{"formula": "ZrO2", "sg": "P42/nmc", "case": "interstitial Ag", "xc": "r2SCAN with HSE06 band edges", "remark": "a lower state may be missing; a charge may not be stable", "zero phonon line (electron capture at charge +2) [eV]": 4.19, "relaxation energy (electron capture at charge +2) [eV]": 1.09, "mean phonon energy (electron capture at charge +2) [meV]": 55, "lower bound on the Huang Rhys factor (electron capture at charge +2)": 19.8, "classical barrier to nonradiative capture (electron capture at charge +2) [eV]": 2.21, "emission width at 300 K (electron capture at charge +2) [eV]": 0.65}
{"formula": "GeAsSe", "sg": "Pnna", "case": "substitutional Si on the Se site (Si_Se)", "xc": "r2SCAN+rVV10 with HSE06 band edges", "zero phonon line (electron capture at charge +2) [eV]": 1.56, "relaxation energy (electron capture at charge +2) [eV]": 0.64, "emission width at 300 K (electron capture at charge +2) [eV]": 0.43}
{"formula": "CuAu-ordered Ga0.5Al0.5As", "sg": "P-4m2", "case": "Mo interstitial defect (Mo_i), an ordered alloy", "xc": "DD-RSH-CAM", "remark": "a lower state may be missing; this method missed its lab check on levels", "zero phonon line (electron capture at charge +1) [eV]": 1.05, "relaxation energy (electron capture at charge +1) [eV]": 0.16, "mean phonon energy (electron capture at charge +1) [meV]": 29, "lower bound on the Huang Rhys factor (electron capture at charge +1)": 5.4, "classical barrier to nonradiative capture (electron capture at charge +1) [eV]": 1.27, "emission peak if radiative (electron capture at charge +1) [eV]": 0.89}
{"formula": "YAG (Y3Al5O12)", "case": "substitutional Ga on the Y site (Ga_Y)", "xc": "DD-RSH-CAM", "zero phonon line (electron capture at charge +1) [eV]": 5.84, "relaxation energy (electron capture at charge +1) [eV]": 1.53, "mean phonon energy (electron capture at charge +1) [meV]": 68, "lower bound on the Huang Rhys factor (electron capture at charge +1)": 22.4, "classical barrier to nonradiative capture (electron capture at charge +1) [eV]": 3.04, "emission peak if radiative (electron capture at charge +1) [eV]": 4.31}
{"formula": "GaN", "case": "substitutional Fe on the Ga site (Fe_Ga)", "xc": "DFT-HSE06", "remark": "this method missed its lab check on levels", "zero phonon line (hole capture at charge -1) [eV]": 2.72, "relaxation energy (hole capture at charge -1) [eV]": 0.52, "mean phonon energy (hole capture at charge -1) [meV]": 77, "lower bound on the Huang Rhys factor (hole capture at charge -1)": 6.8, "classical barrier to nonradiative capture (hole capture at charge -1) [eV]": 2.32, "emission peak if radiative (hole capture at charge -1) [eV]": 2.20}
{"formula": "AlN", "case": "P interstitial defect (P_i)", "xc": "DFT-HSE06", "remark": "a lower state may be missing; this method missed its lab check on levels", "zero phonon line (electron capture at charge +1) [eV]": 3.01, "relaxation energy (electron capture at charge +1) [eV]": 3.06, "mean phonon energy (electron capture at charge +1) [meV]": 40, "lower bound on the Huang Rhys factor (electron capture at charge +1)": 76.8, "classical barrier to nonradiative capture (electron capture at charge +1) [eV]": 0.00}
{"formula": "HfZrO4", "sg": "P21", "case": "interstitial Al, an ordered alloy", "xc": "DD-RSH-CAM", "remark": "a lower state may be missing; this method missed its lab check on levels", "zero phonon line (hole capture at charge +2) [eV]": 5.21, "relaxation energy (hole capture at charge +2) [eV]": 0.99, "emission peak if radiative (hole capture at charge +2) [eV]": 4.21, "emission width at 300 K (hole capture at charge +2) [eV]": 0.65}
{"formula": "zinc-blende Ge0.5Si0.5", "case": "substitutional Pt on the Si site (Pt_Si)", "xc": "r2SCAN with HSE06 band edges", "zero phonon line (electron capture at charge +1) [eV]": 0.79}
{"formula": "tetragonal BaTiO3", "case": "substitutional Ru on the Ba site (Ru_Ba)", "xc": "r2SCAN with HSE06 band edges", "remark": "the perfect host is probably unstable at 0 K", "zero phonon line (electron capture at charge +4) [eV]": 1.73, "relaxation energy (electron capture at charge +4) [eV]": 1.21}
{"formula": "2H-WSe2", "case": "substitutional F on the Se site (F_Se)", "xc": "DFT-HSE06", "remark": "this method missed its lab check on levels", "zero phonon line (electron capture at charge +1) [eV]": 0.79}
{"formula": "ordered Sc0.125Al0.875N", "sg": "Cm", "case": "substitutional Be on the Sc site (Be_Sc), an ordered alloy", "xc": "DD-RSH-CAM", "remark": "a lower state may be missing; this method missed its lab check on levels", "zero phonon line (electron capture at charge 0) [eV]": 4.07, "relaxation energy (electron capture at charge 0) [eV]": 1.25, "mean phonon energy (electron capture at charge 0) [meV]": 65, "lower bound on the Huang Rhys factor (electron capture at charge 0)": 19.1, "classical barrier to nonradiative capture (electron capture at charge 0) [eV]": 1.60, "emission peak if radiative (electron capture at charge 0) [eV]": 2.83}
{"formula": "Si2CN4", "sg": "Aea2", "case": "F interstitial defect (F_i)", "xc": "DFT-HSE06", "remark": "a lower state may be missing; the guest may have taken a host atom's site; this method missed its lab check on levels", "zero phonon line (electron capture at charge 0) [eV]": 4.30, "relaxation energy (electron capture at charge 0) [eV]": 1.33, "emission peak if radiative (electron capture at charge 0) [eV]": 2.97, "emission width at 300 K (electron capture at charge 0) [eV]": 0.81}
{"formula": "GaAs", "case": "substitutional Fe on the Ga site (Fe_Ga)", "xc": "DD-RSH-CAM", "remark": "this method missed its lab check on levels", "zero phonon line (electron capture at charge 0) [eV]": 1.16}
{"formula": "cubic SrTiO3", "sg": "Pm-3m", "case": "As interstitial defect (As_i)", "xc": "r2SCAN with HSE06 band edges", "remark": "a lower state may be missing", "zero phonon line (hole capture at charge -1) [eV]": 2.68, "relaxation energy (hole capture at charge -1) [eV]": 0.68, "mean phonon energy (hole capture at charge -1) [meV]": 65, "lower bound on the Huang Rhys factor (hole capture at charge -1)": 10.5, "classical barrier to nonradiative capture (hole capture at charge -1) [eV]": 1.47, "emission width at 300 K (hole capture at charge -1) [eV]": 0.54}
{"formula": "hexagonal CdS", "case": "substitutional Zr on the Cd site (Zr_Cd)", "xc": "DFT-HSE06", "zero phonon line (hole capture at charge +1) [eV]": 1.87, "relaxation energy (hole capture at charge +1) [eV]": 0.39, "mean phonon energy (hole capture at charge +1) [meV]": 36, "lower bound on the Huang Rhys factor (hole capture at charge +1)": 11.0, "classical barrier to nonradiative capture (hole capture at charge +1) [eV]": 1.40, "emission peak if radiative (hole capture at charge +1) [eV]": 1.48}
{"formula": "4H-SiC", "sg": "P63mc", "case": "substitutional Co on the C site (Co_C), on the 2a site with 4 Si neighbours at a mean 1.89 Å", "xc": "DD-RSH-CAM", "remark": "this method missed its lab check on levels", "zero phonon line (electron capture at charge +2) [eV]": 1.79, "relaxation energy (electron capture at charge +2) [eV]": 0.45, "mean phonon energy (electron capture at charge +2) [meV]": 68, "lower bound on the Huang Rhys factor (electron capture at charge +2)": 6.6, "classical barrier to nonradiative capture (electron capture at charge +2) [eV]": 0.99, "emission peak if radiative (electron capture at charge +2) [eV]": 1.34}
{"formula": "B-Ta2O5", "sg": "C2/c", "case": "substitutional Ag on the Ta site (Ag_Ta)", "xc": "DD-RSH-CAM", "zero phonon line (electron capture at charge -2) [eV]": 3.37, "relaxation energy (electron capture at charge -2) [eV]": 1.08, "mean phonon energy (electron capture at charge -2) [meV]": 80, "lower bound on the Huang Rhys factor (electron capture at charge -2)": 13.4, "classical barrier to nonradiative capture (electron capture at charge -2) [eV]": 1.21, "emission peak if radiative (electron capture at charge -2) [eV]": 2.29}
{"formula": "alpha-CaF2", "case": "N interstitial defect (N_i)", "xc": "DD-RSH-CAM", "remark": "a lower state may be missing; this method missed its lab check on levels", "zero phonon line (hole capture at charge 0) [eV]": 6.79, "relaxation energy (hole capture at charge 0) [eV]": 2.47, "emission peak if radiative (hole capture at charge 0) [eV]": 4.32, "emission width at 300 K (hole capture at charge 0) [eV]": 1.02}
{"formula": "ordered In0.125Al0.875N", "sg": "Cm", "case": "substitutional Zr on the Al site (Zr_Al), an ordered alloy, on the 4b site with 4 N neighbours at a mean 1.90 Å", "xc": "r2SCAN with HSE06 band edges + a polaron self-interaction correction", "remark": "this method missed its lab check on levels", "zero phonon line (hole capture at charge 0) [eV]": 3.89, "relaxation energy (hole capture at charge 0) [eV]": 0.77, "mean phonon energy (hole capture at charge 0) [meV]": 73, "lower bound on the Huang Rhys factor (hole capture at charge 0)": 10.7, "classical barrier to nonradiative capture (hole capture at charge 0) [eV]": 3.13, "emission width at 300 K (hole capture at charge 0) [eV]": 0.59}
{"formula": "ordered Ge0.25Si0.75", "sg": "P-4m2", "case": "substitutional Nb on the Si site (Nb_Si), an ordered alloy, on the 2g site with 2 Si + 2 Ge neighbours at a mean 2.38 Å", "xc": "r2SCAN with HSE06 band edges", "remark": "a charge may not be stable; this method missed its lab check on levels", "zero phonon line (electron capture at charge +1) [eV]": 0.52, "relaxation energy (electron capture at charge +1) [eV]": 0.18, "mean phonon energy (electron capture at charge +1) [meV]": 23, "lower bound on the Huang Rhys factor (electron capture at charge +1)": 8.0, "classical barrier to nonradiative capture (electron capture at charge +1) [eV]": 0.15, "emission width at 300 K (electron capture at charge +1) [eV]": 0.24}
{"formula": "cubic BN", "case": "substitutional H on the N site (H_N)", "xc": "r2SCAN with HSE06 band edges", "zero phonon line (hole capture at charge +1) [eV]": 3.18, "relaxation energy (hole capture at charge +1) [eV]": 1.01, "mean phonon energy (hole capture at charge +1) [meV]": 163, "lower bound on the Huang Rhys factor (hole capture at charge +1)": 6.2, "classical barrier to nonradiative capture (hole capture at charge +1) [eV]": 1.17, "emission width at 300 K (hole capture at charge +1) [eV]": 0.96}
{"formula": "C", "sg": "Fd-3m", "case": "substitutional W (W_C)", "xc": "r2SCAN with HSE06 band edges", "zero phonon line (electron capture at charge +1) [eV]": 3.94, "relaxation energy (electron capture at charge +1) [eV]": 0.19, "mean phonon energy (electron capture at charge +1) [meV]": 97, "lower bound on the Huang Rhys factor (electron capture at charge +1)": 1.9, "classical barrier to nonradiative capture (electron capture at charge +1) [eV]": 18.99, "emission width at 300 K (electron capture at charge +1) [eV]": 0.32}
{"formula": "rutile MgF2", "case": "substitutional Sc on the Mg site (Sc_Mg)", "xc": "DD-RSH-CAM", "remark": "this method missed its lab check on levels", "zero phonon line (hole capture at charge 0) [eV]": 10.96, "relaxation energy (hole capture at charge 0) [eV]": 1.91, "mean phonon energy (hole capture at charge 0) [meV]": 61, "lower bound on the Huang Rhys factor (hole capture at charge 0)": 31.4, "classical barrier to nonradiative capture (hole capture at charge 0) [eV]": 10.71, "emission peak if radiative (hole capture at charge 0) [eV]": 9.05}
{"formula": "anatase TiO2", "case": "Ru interstitial defect (Ru_i)", "xc": "r2SCAN with HSE06 band edges", "remark": "a lower state may be missing; an unsure finite-size correction; the guest may have taken a host atom's site", "zero phonon line (electron capture at charge +5) [eV]": 1.96, "relaxation energy (electron capture at charge +5) [eV]": 0.76, "mean phonon energy (electron capture at charge +5) [meV]": 72, "lower bound on the Huang Rhys factor (electron capture at charge +5)": 10.6, "classical barrier to nonradiative capture (electron capture at charge +5) [eV]": 0.47, "emission width at 300 K (electron capture at charge +5) [eV]": 0.59}
{"formula": "tetragonal rutile SnO2", "case": "Pt interstitial defect (Pt_i)", "xc": "DFT-HSE06", "remark": "a lower state may be missing; a charge may not be stable; this method missed its lab check on levels", "zero phonon line (hole capture at charge +3) [eV]": 1.56, "relaxation energy (hole capture at charge +3) [eV]": 1.68, "mean phonon energy (hole capture at charge +3) [meV]": 51, "lower bound on the Huang Rhys factor (hole capture at charge +3)": 33.1, "classical barrier to nonradiative capture (hole capture at charge +3) [eV]": 0.00}
{"formula": "ZnTe", "case": "substitutional Sn on the Te site (Sn_Te)", "xc": "r2SCAN+rVV10 with HSE06 band edges", "zero phonon line (electron capture at charge 0) [eV]": 1.37, "relaxation energy (electron capture at charge 0) [eV]": 0.25, "mean phonon energy (electron capture at charge 0) [meV]": 18, "lower bound on the Huang Rhys factor (electron capture at charge 0)": 13.7, "classical barrier to nonradiative capture (electron capture at charge 0) [eV]": 1.24, "emission width at 300 K (electron capture at charge 0) [eV]": 0.27}
{"formula": "polar orthorhombic HfO2", "sg": "Pca21", "case": "substitutional Er on the Hf site (Er_Hf)", "xc": "r2SCAN with HSE06 band edges + a polaron self-interaction correction", "remark": "a charge may not be stable; this method missed its lab check on levels", "zero phonon line (electron capture at charge 0) [eV]": 5.28, "relaxation energy (electron capture at charge 0) [eV]": 1.09, "mean phonon energy (electron capture at charge 0) [meV]": 51, "lower bound on the Huang Rhys factor (electron capture at charge 0)": 21.2, "classical barrier to nonradiative capture (electron capture at charge 0) [eV]": 4.05, "emission width at 300 K (electron capture at charge 0) [eV]": 0.64}
{"formula": "C-type Dy2O3", "case": "Al interstitial defect (Al_i)", "xc": "DFT-HSE06", "remark": "a lower state may be missing; this method missed its lab check on levels", "zero phonon line (hole capture at charge +2) [eV]": 4.18, "relaxation energy (hole capture at charge +2) [eV]": 1.05, "mean phonon energy (hole capture at charge +2) [meV]": 48, "lower bound on the Huang Rhys factor (hole capture at charge +2)": 21.8, "classical barrier to nonradiative capture (hole capture at charge +2) [eV]": 2.34, "emission peak if radiative (hole capture at charge +2) [eV]": 3.13}
{"formula": "α-Ga2O3", "sg": "R-3c", "case": "substitutional Pd on the Ga site (Pd_Ga)", "xc": "DFT-HSE06", "zero phonon line (hole capture at charge 0) [eV]": 2.72, "relaxation energy (hole capture at charge 0) [eV]": 1.16, "mean phonon energy (hole capture at charge 0) [meV]": 63, "lower bound on the Huang Rhys factor (hole capture at charge 0)": 18.6, "classical barrier to nonradiative capture (hole capture at charge 0) [eV]": 0.52, "emission peak if radiative (hole capture at charge 0) [eV]": 1.55}
{"formula": "2H-MoSe2", "case": "substitutional Cl on the Se site (Cl_Se)", "xc": "r2SCAN+rVV10 with HSE06 band edges", "remark": "not converged with the cell's size; this method missed its lab check on levels", "zero phonon line (hole capture at charge 0) [eV]": 1.05, "relaxation energy (hole capture at charge 0) [eV]": 0.11, "mean phonon energy (hole capture at charge 0) [meV]": 28, "lower bound on the Huang Rhys factor (hole capture at charge 0)": 4.0, "classical barrier to nonradiative capture (hole capture at charge 0) [eV]": 1.99, "emission width at 300 K (hole capture at charge 0) [eV]": 0.19}
{"formula": "GaP", "case": "substitutional H on the P site (H_P)", "xc": "r2SCAN with HSE06 band edges", "zero phonon line (electron capture at charge +2) [eV]": 1.43, "relaxation energy (electron capture at charge +2) [eV]": 0.37, "mean phonon energy (electron capture at charge +2) [meV]": 36, "classical barrier to nonradiative capture (electron capture at charge +2) [eV]": 0.75, "emission width at 300 K (electron capture at charge +2) [eV]": 0.35}
{"formula": "cubic Y2O3", "sg": "Ia-3", "case": "substitutional Ti on the Y site (Ti_Y), on the 8a site with 6 O neighbours at a mean 2.28 Å", "xc": "DD-RSH-CAM", "remark": "this method missed its lab check on levels", "zero phonon line (hole capture at charge 0) [eV]": 4.29, "relaxation energy (hole capture at charge 0) [eV]": 1.41, "mean phonon energy (hole capture at charge 0) [meV]": 65, "lower bound on the Huang Rhys factor (hole capture at charge 0)": 21.7, "classical barrier to nonradiative capture (hole capture at charge 0) [eV]": 1.47, "emission peak if radiative (hole capture at charge 0) [eV]": 2.88}